Calculated properties

With hybrid DFT (HSE06), we obtain for BaBi2O6 (space group P-31m) a calculated E_gap of 2.8 eV. When it is measured, the optical gap is 2.6 eV (diffuse reflectance).